Calculated properties

According to r2SCAN+rVV10, HfS2 (P-3m1) (1T polytype, in tension along [0001], other stresses relaxed) has a deformation energy ΔE at 1% strain in tension of 0.2 meV/atom, a deformation energy ΔE at 2.5% strain in tension of 1.3 meV/atom, a deformation energy ΔE at 5% strain in tension of 4.7 meV/atom, a deformation energy ΔE at 7.5% strain in tension of 9.3 meV/atom, a deformation energy ΔE at 8.8% strain in tension of 11.8 meV/atom and a deformation energy ΔE at 10% strain in tension of 14.3 meV/atom.